r2SCAN predicts that As-site-doped GaAs (F-43m) with 6.9×10²⁰ Sn atoms per cm³ (3.12% of that sublattice) (periodically repeated neutral impurity with -43m point symmetry, at the pure host's r2SCAN lattice constants) (remark: not checked against measurements) has a mean nearest-neighbour distance of tin of 2.552 Å, a displacement Δr of Sn relative to the host lattice site of 0.00 Å and an average nearest-neighbor distance of the replaced atom in the undoped crystal of 2.454 Å.